MgHgSe2 in Pmn2_1, No. 31, substitutional Cl impurity at the Se site (next to 1 Hg and 3 Mg), 1 of 16 replaced
functional: vdW-DF
remark: doubtful: it includes the strain energy of another functional's geometry
substitution energy: -0.5 eV